Calculations on NbMoTi2O8 in C222 (-4.5% biaxial strain in the (001) plane) with MS2 yield a magnetic moment per atom of 0.24 μB per atom.

With LDA, we obtain for beta-USi2 in P6/mmm (+3% biaxial strain in the (10-10) plane) a magnetic moment per atom of 0.43 μB per atom.

Calculations on Mn2N in P-31m with LDA+SOC yield a magnetic moment per atom of 1.22 μB per atom.

Calculations on Cr$_{8}$Co in I4/mmm (+4.5% (001) biaxial strain) with MS0 yield a magnetic moment per atom of 0.31 μB per atom.

With PBEsol, we obtain for W2Co8NiGa in P3m1 a magnetic moment per atom of 0.29 μB per atom.

With HSE06, we obtain for NiGeO$_{3}$ in R32 (R32 ordered phase, 75% dissimilar pairs) a magnetic moment per atom of 0.40 μB per atom.

With HSE06+D3(BJ), we obtain for Fe2WMoS8 in Imm2 a magnetic moment per atom of 0.33 μB per atom.

Calculations on PuSi2 in Cmmm with r2SCAN yield a magnetic moment per atom of 0.00 μB per atom.